Relaxed structures from a DFT study of a vacancy of As next to interstitial H in AlAs (F-43m)

They can include metastable forms, forms that only their symmetry keeps from distorting, and reference structures, such as a clean host or a free molecule. Many lattices were held, and may come from another functional. Learned potentials proposed many of the starting structures, and made any amorphous part.

A supercell with the defect (32 Al, 31 As and 1 H atoms, charge +2), relaxed in r2SCAN:
64
Lattice="0 0 11.3573 0 11.3574 0 -11.3574 0 0" pbc="T T T"
Al -11.348 0.003 0.005
Al -5.684 0.024 0.015
Al -2.817 2.813 0.027
Al -11.328 5.669 0.018
Al -5.659 5.692 0.036
Al -8.535 8.537 0.012
Al -2.845 8.507 0.046
As -9.933 1.428 1.411
As -4.24 1.405 1.434
As -7.095 4.267 1.411
As -1.408 4.26 1.417
As -9.95 7.114 1.429
As -4.258 7.099 1.443
As -7.1 9.948 1.411
As -1.417 9.943 1.418
Al -8.522 0.009 2.83
Al -11.348 2.835 2.837
Al -5.685 2.824 2.815
Al -8.534 5.675 2.817
Al -2.807 5.693 2.829
Al -5.663 8.552 2.825
Al -0.022 8.528 2.858
Al -2.831 11.336 2.861
As -7.101 1.428 4.248
As -4.212 4.239 4.239
As -7.122 7.151 4.23
As -9.943 9.949 4.247
As -1.417 1.422 4.254
As -9.937 4.267 4.252
As -1.448 7.109 4.284
As -4.253 9.92 4.277
Al -5.922 5.443 5.404
Al -5.663 0.014 5.645
Al -8.535 2.827 5.66
Al -2.845 2.794 5.69
Al -11.348 5.7 5.653
Al -8.564 8.518 5.679
Al -2.912 8.463 5.734
Al -0.021 11.339 5.669
H -3.892 7.515 6.683
As -7.122 9.966 7.046
As -9.95 1.41 7.083
As -4.258 1.396 7.098
As -1.394 4.237 7.056
As -7.097 4.254 7.129
As -9.956 7.103 7.094
As -1.448 9.913 7.087
Al -8.534 0.023 8.522
Al -2.807 0.011 8.504
Al -11.328 2.821 8.528
Al -5.658 2.803 8.505
Al -8.547 5.696 8.501
Al -11.348 8.544 8.497
Al -2.538 5.396 8.801
Al -5.922 8.793 8.754
As -7.095 1.428 9.93
As -1.408 1.423 9.937
As -9.925 4.266 9.93
As -7.097 7.067 9.943
As -9.938 9.945 9.93
As -4.285 4.239 9.958
As -1.394 7.141 9.959
As -4.211 9.958 9.957
Al -8.513 2.842 11.355

A supercell with the defect (32 Al, 31 As and 1 H atoms, charge +2), relaxed in HSE06:
64
Lattice="0 0 11.3573 0 11.3574 0 -11.3574 0 0" pbc="T T T"
Al -11.347 0.003 0.004
Al -5.684 0.025 0.015
Al -2.817 2.812 0.028
Al -11.328 5.671 0.018
Al -5.658 5.691 0.037
Al -8.535 8.534 0.012
Al -2.845 8.506 0.048
As -9.934 1.428 1.411
As -4.24 1.404 1.435
As -7.095 4.267 1.411
As -1.407 4.26 1.417
As -9.949 7.114 1.43
As -4.258 7.098 1.444
As -7.101 9.948 1.41
As -1.416 9.943 1.417
Al -8.521 0.009 2.829
Al -11.347 2.836 2.836
Al -5.684 2.824 2.814
Al -8.533 5.676 2.816
Al -2.806 5.693 2.828
Al -5.662 8.554 2.824
Al -0.021 8.527 2.858
Al -2.829 11.336 2.861
As -7.101 1.429 4.248
As -4.209 4.236 4.236
As -7.124 7.154 4.228
As -9.943 9.95 4.247
As -1.416 1.422 4.253
As -9.936 4.267 4.252
As -1.45 7.112 4.285
As -4.252 9.921 4.276
Al -5.928 5.437 5.396
Al -5.662 0.015 5.643
Al -8.535 2.827 5.662
Al -2.845 2.791 5.691
Al -11.348 5.701 5.65
Al -8.567 8.517 5.68
Al -2.916 8.463 5.735
Al -0.021 11.339 5.67
H -3.898 7.519 6.682
As -7.124 9.968 7.043
As -9.949 1.409 7.083
As -4.258 1.395 7.098
As -1.391 4.235 7.053
As -7.099 4.252 7.13
As -9.958 7.102 7.094
As -1.449 9.913 7.086
Al -8.533 0.023 8.521
Al -2.806 0.011 8.504
Al -11.328 2.821 8.526
Al -5.658 2.803 8.505
Al -8.548 5.696 8.501
Al -11.348 8.547 8.496
Al -2.531 5.389 8.807
Al -5.928 8.8 8.759
As -7.095 1.428 9.93
As -1.407 1.423 9.937
As -9.926 4.266 9.931
As -7.099 7.066 9.945
As -9.936 9.944 9.929
As -4.285 4.236 9.961
As -1.391 7.143 9.961
As -4.209 9.961 9.96
Al -8.514 2.841 11.355

A supercell with the defect (32 Al, 31 As and 1 H atoms, charge +2), relaxed in PBEsol:
64
Lattice="0 0 11.3573 0 11.3574 0 -11.3574 0 0" pbc="T T T"
Al -11.34 0.002 0
Al -5.683 0.021 0.009
Al -2.814 2.809 0.031
Al -11.327 5.669 0.017
Al -5.657 5.692 0.038
Al -8.53 8.53 0.004
Al -2.844 8.504 0.05
As -9.931 1.43 1.41
As -4.24 1.401 1.438
As -7.094 4.269 1.413
As -1.404 4.259 1.418
As -9.949 7.113 1.433
As -4.258 7.098 1.449
As -1.411 9.945 1.413
As -7.105 9.95 1.405
Al -8.522 0.011 2.829
Al -11.34 2.84 2.838
Al -5.683 2.83 2.819
Al -8.526 5.677 2.823
Al -2.804 5.69 2.829
Al -5.665 8.559 2.821
Al -0.026 8.528 2.861
Al -2.822 11.336 2.86
As -7.105 1.434 4.246
As -4.206 4.24 4.243
As -7.121 7.162 4.23
As -9.946 9.952 4.245
As -1.412 1.427 4.251
As -9.934 4.273 4.258
As -1.464 7.116 4.294
As -4.252 9.923 4.273
Al -5.892 5.48 5.429
Al -5.665 0.019 5.637
Al -8.53 2.835 5.666
Al -2.845 2.789 5.692
Al -11.352 5.705 5.651
Al -8.569 8.519 5.678
Al -2.952 8.452 5.745
Al -0.027 11.336 5.669
H -3.99 7.506 6.691
As -7.12 9.967 7.035
As -9.949 1.406 7.083
As -4.258 1.391 7.099
As -1.392 4.235 7.051
As -7.089 4.259 7.134
As -9.958 7.102 7.095
As -1.464 9.904 7.081
Al -8.526 0.017 8.52
Al -2.804 0.011 8.507
Al -11.327 2.823 8.527
Al -5.657 2.801 8.505
Al -8.546 5.695 8.502
Al -11.352 8.546 8.492
Al -5.891 8.768 8.717
Al -2.532 5.384 8.813
As -7.094 1.427 9.928
As -1.403 1.422 9.938
As -9.923 4.265 9.932
As -7.089 7.063 9.937
As -9.934 9.94 9.924
As -4.288 4.229 9.968
As -1.391 7.146 9.962
As -4.205 9.954 9.958
Al -8.509 2.841 11.355

A supercell with the defect (32 Al, 31 As and 1 H atoms, charge +2), relaxed in RPBE:
64
Lattice="0 0 11.3573 0 11.3574 0 -11.3574 0 0" pbc="T T T"
Al -11.341 0.003 -0.001
Al -5.68 0.017 0.005
Al -2.819 2.813 0.026
Al -11.33 5.672 0.013
Al -5.657 5.693 0.038
Al -8.529 8.528 0.002
Al -2.844 8.505 0.052
As -9.931 1.43 1.41
As -4.241 1.401 1.438
As -7.093 4.269 1.414
As -1.405 4.26 1.415
As -9.949 7.114 1.434
As -4.258 7.098 1.448
As -7.103 9.948 1.403
As -1.411 9.946 1.415
Al -8.518 0.012 2.827
Al -11.341 2.841 2.836
Al -5.68 2.834 2.822
Al -8.524 5.679 2.824
Al -2.802 5.692 2.828
Al -5.664 8.56 2.823
Al -0.028 8.527 2.864
Al -2.824 11.334 2.864
As -7.102 1.436 4.248
As -4.201 4.245 4.247
As -7.116 7.162 4.235
As -9.944 9.953 4.244
As -1.411 1.426 4.252
As -9.933 4.273 4.257
As -1.47 7.119 4.299
As -4.249 9.915 4.282
Al -5.884 5.485 5.437
Al -5.664 0.017 5.637
Al -11.352 5.707 5.648
Al -8.529 2.837 5.668
Al -2.845 2.789 5.693
Al -8.57 8.519 5.678
Al -0.029 11.333 5.669
Al -2.968 8.432 5.765
H -3.989 7.49 6.707
As -1.395 4.24 7.047
As -7.116 9.962 7.036
As -9.949 1.405 7.083
As -4.258 1.391 7.099
As -7.087 4.263 7.135
As -9.959 7.102 7.095
As -1.469 9.898 7.078
Al -8.524 0.015 8.518
Al -2.802 0.011 8.505
Al -11.33 2.826 8.525
Al -5.658 2.802 8.504
Al -8.547 5.695 8.501
Al -11.352 8.549 8.49
Al -5.884 8.76 8.712
Al -2.542 5.397 8.801
As -7.093 1.426 9.929
As -1.405 1.424 9.937
As -9.924 4.265 9.931
As -7.087 7.062 9.933
As -9.934 9.94 9.924
As -4.291 4.236 9.96
As -1.395 7.15 9.957
As -4.201 9.949 9.952
Al -8.509 2.842 11.355
